Calculated properties

Task: estimate the LDA result for the (010) surface of Bi2Sb2Se3Te3 (C2/m) (4.2 Å film) (remark: doubtful: it includes the strain energy of another functional's geometry).
Answer: specific surface energy 0.5 J m⁻²

Task: estimate the PBE+D3(BJ) result for Bi substituting for Mo in WMoSe4 (P-6m2) (1 in 4).
Answer: a 3.371 angstrom, c-axis lattice parameter 12.66 angstrom, average of the 6 shortest interatomic distances from the doping site 2.764 angstrom and change in cell volume per atom 4.814 %

Q: What does PBE+D3(BJ) give for a sheet of SnCuO2 (P4mm) (2 layers) (remark: doubtful)?
A: The work function is 5.2 eV.

Task: estimate the r2SCAN result for an orthorhombic ZrMo2N3(010) slab (Cmc2_1) (15.0 Å thin film).
Answer: mean NN distance 2.154 angstrom, film thickness measured between the outermost atomic centers 13.76 angstrom and min. internuclear distance 2.097 angstrom